Simulation summary

Formula	System	Functional	Remark	E_B(I 3d5/2) (E_F = 0, calibrated to one experimental line) [eV]
bare Rh(111)	I atom (bonded to 3 Rh of the surface) of reacted HI (split into I (on Rh) and H (on Rh)), coverage 1.01 per nm²	RPBE ΔSCF on r²SCAN+rVV10 geometries	its lab check passed, but had no case like this; other products may be lower	619.79
bare W(110)	I atom (in I3Ti; bonded to Ti, and to 3 W of the surface; one of 2 alike) of reacted TiI4 (split into I3Ti (on W) and I (on W)), coverage 0.88 per nm²	RPBE ΔSCF on r²SCAN+rVV10 geometries	its lab check passed, but had no case like this; other products may be lower	620.47